Calculated properties

| Formula | Space group | System | Theory | Remark | Result |
|---|---|---|---|---|---|
| w-aluminium nitride | - | Ge_Al–O_N, charge -2, atom: Ge with 3 N at 2.11 to 2.52 Å and 2 Al at 2.70 Å, part of the defect | r2SCAN | - | Bader charge of Ge (ground state) -0.12 e |
| clean (-111)-oriented monoclinic HfO2 surface | - | Ge atom (in Cl3Ge; bonded to 3 Cl, and to O of the surface) of reacted GeCl4 (split into Cl3Ge (on Hf and O) and Cl (on Hf)), adsorbed at an areal density of 0.76/nm² | r2SCAN on r2SCAN+rVV10 geometries | other products may be lower | Bader charge of Ge (ground state) 2.07 e |
| alpha-quartz germanium(IV) oxide | P3121 | H_i–H_i, charge 0, atom: Ge with 4 O at 1.74 to 1.75 Å, 3.4 Å from the defect | r2SCAN | - | Bader charge of Ge (ground state) 2.52 e; change in the Bader charge of Ge (from the perfect crystal) 0.00 e |
| alpha-germanium | - | Sn_Ge–F_i, expt. lattice, Q = +1 | r2SCAN | - | Bader charge of Ge (mean over 2 atoms 4.0 Å from the defect's centre) 0.00 e; Bader charge of Ge (mean over 2 atoms 4.3 Å from the defect's centre) 0.01 e; Bader charge of Ge (mean over 3 atoms 4.4 Å from the defect's centre) 0.00 e; Bader charge of Ge (one atom 4.5 Å from the defect's centre) 0.01 e; Bader charge of Ge (one atom 4.6 Å from the defect's centre) 0.01 e; Bader charge of Ge (one atom 4.8 Å from the defect's centre) 0.01 e |
| columbium carbide | Fm-3m | germanium interstitial migration | r2SCAN | - | Bader charge of Ge (at the transition state) 0.76 e; magnetic moment of Ge (at the transition state) 0 μB; relaxation volume (at the transition state) 23.0 Å³; shortest Ge-C distance (at the transition state) 1.83 Å; shortest Ge-Nb distance (at the transition state) 2.21 Å |
| hafnium(III) nitride | Fm-3m | vacancy-mediated migration of germanium, substitutional on the N site, paired with V_N | r2SCAN | - | Bader charge of Ge (in the lowest state) -1.77 e; magnetic moment of Ge (in the lowest state) 0 μB; relaxation volume (in the lowest state) 14.6 Å³; shortest Ge-Hf distance (in the lowest state) 2.43 Å |
| TiTaN2 | I41/amd | Ge_N, chemically ordered alloy | r2SCAN | - | Bader charge of Ge -1.31 e; magnetic moment of Ge 0 μB; relaxation volume 15.7 Å³; shortest Ge-Ti distance 2.33 Å; shortest Ge-Ta distance 2.39 Å; shortest Ge-N distance 2.94 Å |
| (2×1)-reconstructed Si0.5Ge0.5(100) with each dimer atom capped by a single Cl | - | surface Ge atom (bonded to H and 3 Si; 2.0 Å below the adsorbate-free surface's top heavy atom) beside reacted SiH3(NiPr2) (split into C6H16ClNSi (with Cl from the slab, with no bond to the surface) and H (on Ge)), adsorbed at an areal density of 0.82/nm² | r2SCAN on r2SCAN+rVV10 geometries | one random arrangement of the alloy; other products may be lower | Bader charge of Ge (ground state) 0.08 e; Bader charge of Ge (with the core hole, counting its charge) -0.55 e |
| beta-trisilicon tetranitride | - | Ge_Si–Ti_Si, charge 0, atom: Ge with 4 N at 1.82 to 1.83 Å, part of the defect | r2SCAN | - | Bader charge of Ge (ground state) 2.19 e |
| trinickel silicide | Pm-3m | one added atom of germanium, occupying a Si site after displacing its Si atom | r2SCAN | - | Bader charge of Ge 0.24 e; magnetic moment of Ge 0 μB; relaxation volume 22.6 Å³; shortest Ge-Ni distance 2.36 Å; shortest Ge-Si distance 2.54 Å |